Calculated properties

| crystal | symmetry | system | experiment | theory | remark | computed band gap [eV] |
|---|---|---|---|---|---|---|
| AuAsF4 | Cmmm | - | - | optB88-vdW | - | 0.58 |
| Fe2PtNi | Pmmm | in the Ru2PtNi lattice | - | DFT-LDA | - | 0.00 |
| LaCuOSe | P4/nmm | -2.4% biaxial strain in the (001) plane | unstrained LaCuOSe (ZrCuSiAs type, P4/nmm): band gap 2.8 eV | GW (G0W0 from PBE) | - | 2.56 |
| ordered GaP0.5As0.5 | P3m1 | -3% (10-10) biaxial strain | unstrained GaP0.5As0.5 (alloy, F-43m): band gap 2.05 eV | GW (G0W0 from PBE) | - | 1.24 |
| ordered W0.5Mo0.5S0.5Se1.5 | P3m1 | -1.5% (0001) biaxial strain | - | GW (G0W0 from PBE) | - | 1.18 |
| CsCl-type IrAl | - | -3% uniaxial strain parallel to [111] | - | r2SCAN meta-GGA | - | 0.00 |
| anatase-type zirconium(IV) oxide | - | - | ZrO2 (phase not stated): band gap 5.8 eV | GGA-PBEsol | - | 3.89 |
| Fe2PtPd | P4/mmm | without spin polarization | - | GGA-PBEsol | - | 0.00 |
| FeCo | Pm-3m | on the lattice of TiCo | unstrained FeCo (phase not stated): band gap 0 eV (metallic, no gap) | DFT-LDA | - | 0.00 |
| CuO | R-3m | on the lattice of NiO | - | GGA-PBE | doubtful | 0.00 |
| MgZn5Se3Te3 | P3m1 | +3.38% shear strain between [11-20] and [0001] | - | vdW-DF-cx | - | 0.75 |
| Li3BiSe3 | R3c | - | - | PBE0 | - | 3.64 |